Computed values

Q: What does RPBE//rev-vdW-DF2 give for the reaction SiH3N(CH3)2* → N(CH3)2* + SiH3* on Si-terminated CoSi2(111) precovered with 3.4 (EtCp) per nm² (supercell area of 1.49 nm²) (remark: the layer has a lower arrangement that the search missed; it binds differently on the clean surface; the clean surface's cell may differ in width; the clean surface's value is doubtful)?
A: The energy of the transition state less that on the clean surface, both relative to the gas is 2.24 eV.

Task: estimate the r2SCAN+rVV10//rev-vdW-DF2 result for the conversion of adsorbed Rh(acac)3 into adsorbed Rh(acac)2 plus adsorbed acac on Rh(111) covered beforehand with 5.7 CO per nm² (1.57 nm² cell, acac: acetylacetonate) (remark: the same calculation in rev-vdW-DF2 missed its lab check on clean surfaces' barriers; the saddle has no imaginary mode on a rigid slab; DFT didn't follow the whole path; the slab's lower magnetic state isn't used; the clean surface's value is doubtful).
Answer: energy of the transition state less that on the clean surface, both relative to the gas 0.35 eV